We ran r²SCAN+rVV10 on a Br atom (bonded to 3 Pt of the surface) of reacted HBr (split into Br (on Pt) and H (on Pt)) on Pt(111) (clean surface) (θ = 0.94 nm⁻²) (remark: other products may be lower) and found that its minimum adsorbate–substrate bond length d(Br–Pt) is 2.57 Å, its largest Br(adsorbate)–Pt(surface) bond distance is 2.58 Å and its vertical position with respect to the top non-H surface atom prior to adsorption is 1.9 Å.